Calculations on a polar Pca2_1 Hf0.5Zr0.5O2(001) slab between the N faces of two TiN(111) electrodes shorted together (8 cation planes thick, ordered alloy, rock-salt TiN strained to fit the film, abrupt single-domain model, polarization counted from cubic fluorite, with 1/2 O added and 1/2 H added for each outermost cation at its top interface, polarized away from the top interface) with RPBE on r2SCAN+rVV10 geometries (remark: the same calculation in HSE06 missed its lab check; an electrode reconstructed) yield an EC − EF at the interface that the polarisation points away from of 2.99 eV, a Schottky barrier for electrons ΦBn (P toward the contact) of 4.03 eV, an EF − EV at the interface that the polarisation points away from of 1.22 eV and a φBp at the interface where P points from the film into the electrode of 0.17 eV.